DFT results

a-InGaZnO4 (cooling rate 270 K/ps), In atom (bonded to 5 O and 1 H; to 5 O without the defect; 1.87 Å from the defect) at interstitial H (charge -1; as H on metal; nearest metals Zn at 1.7 Å, In at 1.9 Å, Zn at 2.6 Å, Ga at 2.8 Å and Ga at 3.0 Å) by r²SCAN (remark: such values missed their lab check, which had only other elements; a learned potential made the glass; usually not the lowest form at this charge) => quadrupole coupling C_Q of ¹¹⁵In 203 MHz, field-gradient asymmetry η 0.36